When Y3TaO7 (Cmcm, no. 63) (at 4 GPa) is calculated with PBEsol, the calculated electronic band gap is 3.45 eV. We ran PBE on VWN2 (P4/mmm) and found that its D(E) averaged from about 0.2 eV below to about 0.2 eV above EF is 0.730 states/eV per atom, its Fermi-surface average of vF is 4.176 10⁵ m/s, its spin polarization ratio near the Fermi energy is 20.84 % and its highest spin magnetic moment among all atomic sites is 1.007 Bohr magnetons. We ran PBE on SrPbCrNbO6 (F-43m, no. 216) (-2.25% biaxial strain in the (001) plane, other dimensions held) and found that its average nearest-neighbour interatomic distance is 2.109 Å, its shortest Pb–X distance (X in the first shell) is 2.753 Å and its distance from lead to the furthest atom in its first coordination sphere is 2.785 Å. We ran PBEsol on GeSi (Fm-3m, no. 225) and found that its D(E) averaged from about 0.2 eV below to about 0.2 eV above EF is 0.435 states/eV per atom, its Fermi-surface average of vF is 13.89 10⁵ m/s, its shear modulus (VRH average) is 28.89 GPa, its modulus of elasticity (Hill average) is 78.47 GPa, its stiffness matrix element C11 is 192.8 GPa and its stiffness matrix element C12 is 42.02 GPa. When InGaMgO4 (R3m) (+2.4% shear strain between [1-100] and [0001]) is calculated with PET-MAD-S 1.6+D3(BJ) (machine-learned potential), the strain-induced change in total energy is 1.479 meV per atom and the τ_shear is 1.751 GPa. When MgZn4SSe4 (Imm2, no. 44) (on the lattice of MgCd4SSe4) is calculated with mBJ, the calculated minimum direct band gap is 2.411 eV. When CoCu3Al3 (R3m) (+1.2% biaxial strain in the (0001) plane) is calculated with PBEsol, the strain component in the direction normal to (0001) is -0.657 %. We ran PBE on La2ScVO6 (P4/mmm, no. 123) (on the lattice of La2ScAlO6) and found that its magnetic moment is 0.20 μB/atom. We ran PET-OMat-S (machine-learned potential) on Ga4InN5 (R-3m, no. 166) (+0.5% biaxial strain in the (0001) plane) and found that its cell volume per atom is 10.5 Å3/atom. When Pb4SSeTe2 (Pm, no. 6) is calculated with rSCAN (remark: doubtful), the hole conductivity effective mass (directional harmonic mean) is 0.145 m_e. We ran PBE on ScTe2Sb3Se (R3m) (-3% biaxial strain in the (10-10) plane) and found that its lattice parameter c is 38.33 Å, its ρ_calc is 6.150 g/cm3, its average nearest-neighbour interatomic distance is 2.919 Å, its shortest Sb–X distance (X in the first shell) is 2.835 Å, its distance from antimony to the furthest atom in its first coordination sphere is 3.329 Å and its strain component in the direction normal to (10-10) is 3.696 %. We ran SevenNet-0 (machine-learned potential) on HfMoCo2Si2 (Pmc2_1, no. 26) and found that its cell volume per atom is 13.6 Å3/atom. When Co4HfZrSi4 (C2/m) (+1.8% shear strain between [001] and [010]) is calculated with SevenNet-0 (machine-learned potential), the strain-induced change in total energy is 0.903 meV per atom and the τ_shear is 1.195 GPa. When SnSi4Ge5 (I-4, no. 82) is calculated with LDA, the bulk elastic modulus is 79 GPa. We ran PBE on KTaO2S (P4/mmm, no. 123) (at 5 GPa) and found that its cell volume per atom is 15.6 Å3/atom. We ran PBE on In2AlP2Sb (P3m1, no. 156) and found that its lattice parameter along the a axis is 4.250 Å, its lattice parameter c is 10.52 Å, its ρ_calc is 4.444 g/cm3 and its average nearest-neighbour interatomic distance is 2.535 Å.